Simulation summary

* Y2Cu12Al5 (space group R-3m): DFT-r2SCAN colour CIELAB (L*) 83, colour CIELAB (a*) -1, colour CIELAB (b*) 15, colour CIELAB (C*) 15
* Ba2Rh5Si4 (space group Fmmm): DFT-r2SCAN permittivity at 633 nm (ε1) 0.58, permittivity at 633 nm (ε2) 12
* K3Pd3P2 (space group R-3m): DFT-r2SCAN states at the Fermi level 0.47 per eV per atom
* Rb3YNp2Se6 (space group C2/m): r2SCAN+rVV10 mean electron effective mass 0.50 m_e